DFT results

compound & symmetry & system & functional & remark & result \\
\hline
NbAl$_3$ intermetallic & I4/mmm & solute Rh atoms, element-rich limits at μ$_i$ = μ$_i$(pure element) or where a vacancy formation energy reaches zero, other compounds neglected & r2SCAN & this method missed its lab check & equilibrium activation energy for diffusion by the Al vacancy mechanism, relative to its most stable site (Nb-rich limit) 3.69 eV; activation energy for Al-vacancy-mediated diffusion at equilibrium under Al-rich conditions, referenced to the most stable site 6.18 eV \\
AuAl$_2$ intermetallic & Fm-3m & solute Rh atoms, element-rich limits at μ$_i$ = μ$_i$(pure element) or where a vacancy formation energy reaches zero, other compounds neglected & PBEsol on r2SCAN geometries & the same calculation in r2SCAN missed its lab check & equilibrium activation energy for diffusion by the Al vacancy mechanism, relative to its most stable site (Au-rich limit) 3.29 eV; activation energy for Al-vacancy-mediated diffusion at equilibrium under Al-rich conditions, referenced to the most stable site 6.01 eV \\
CuAl$_2$ intermetallic & I4/mcm & solute Nb atoms, element-rich limits at μ$_i$ = μ$_i$(pure element) or where a vacancy formation energy reaches zero, other compounds neglected & r2SCAN & this method missed its lab check & equilibrium activation energy for diffusion by the Al vacancy mechanism, relative to its most stable site (Cu-rich limit) 1.89 eV; activation energy for Al-vacancy-mediated diffusion at equilibrium under Al-rich conditions, referenced to the most stable site 2.13 eV \\
PtAl$_2$ intermetallic & Fm-3m & solute Zr atoms, element-rich limits at μ$_i$ = μ$_i$(pure element) or where a vacancy formation energy reaches zero, other compounds neglected & PBEsol on r2SCAN geometries & the same calculation in r2SCAN missed its lab check & equilibrium activation energy for diffusion by the Al vacancy mechanism, relative to its most stable site (Pt-rich limit) 1.96 eV; activation energy for Al-vacancy-mediated diffusion at equilibrium under Al-rich conditions, referenced to the most stable site 3.26 eV \\
ScAl & Pm-3m & dissolved Os, rich limits set by the pure elements or spontaneous vacancies, ignoring other compounds & r2SCAN & this method missed its lab check & equilibrium activation energy for diffusion by the Al vacancy mechanism, relative to its most stable site (Sc-rich limit) 3.31 eV; activation energy for Al-vacancy-mediated diffusion at equilibrium under Al-rich conditions, referenced to the most stable site 4.30 eV \\
Ru$_2$Al$_3$ intermetallic & I4/mmm & solute Ca atoms, element-rich limits at μ$_i$ = μ$_i$(pure element) or where a vacancy formation energy reaches zero, other compounds neglected & PBEsol on r2SCAN geometries & the same calculation in r2SCAN missed its lab check; this route is in doubt & equilibrium activation energy for diffusion by the Al vacancy mechanism, relative to its most stable site (Ru-rich limit) 2.98 eV; activation energy for Al-vacancy-mediated diffusion at equilibrium under Al-rich conditions, referenced to the most stable site 5.30 eV \\
NiAl intermetallic & Pm-3m & solute Y atoms, element-rich limits at μ$_i$ = μ$_i$(pure element) or where a vacancy formation energy reaches zero, other compounds neglected & RPBE on r2SCAN geometries & the same calculation in r2SCAN missed its lab check & equilibrium activation energy for diffusion by the Al vacancy mechanism, relative to its most stable site (Ni-rich limit) 2.13 eV; activation energy for Al-vacancy-mediated diffusion at equilibrium under Al-rich conditions, referenced to the most stable site 3.17 eV \\